Simulation summary

Task: estimate the optB88-vdW//rev-vdW-DF2 result for the reaction MoH2Cp2* → MoH2(cyclo[CCHCHCHCH])(Cp)* + H* on Mo(110) precovered with 10.3 CO per nm² (1.75 nm² cell) (remark: the same calculation in rev-vdW-DF2 missed its lab check on clean surfaces' barriers; an adsorbate's ring lies on the surface, and has nearly left its metal; an adsorbed state may be short-lived; the barrier may be far too high, as the path may not begin at the reactant's lowest pose).
Answer: activation barrier from the adsorbed reactant 1.07 eV

Q: What does RPBE//rev-vdW-DF2 give for the reaction Rh(cod)(Cp)* → Rh(Cp)* + cod* on Rh(111) precovered with 7.6 CO per nm² (1.57 nm² cell, cod: 1,5-cyclooctadiene) (remark: the barrier may be too high, as the path starts above the reactants' lowest state; DFT didn't follow the whole path; the reactant is unbound in this method, so this means little)?
A: The activation barrier from the adsorbed reactant is 3.17 eV.

Q: What does rev-vdW-DF2 give for the reaction Ir(CH2CHCHCH2)(Cp)* → Ir(Cp)* + CH2CHCHCH2* on Ir(211) precovered with 7.7 CO per nm² (1.82 nm² cell) (remark: this method missed its lab check on clean surfaces' barriers; the saddle has no imaginary mode on a rigid slab)?
A: The activation barrier from the adsorbed reactant is 0.31 eV, the energy of the transition state relative to the gas-phase reactant is -2.57 eV and the energy of the transition state less that on the clean surface, both relative to the gas is 1.73 eV.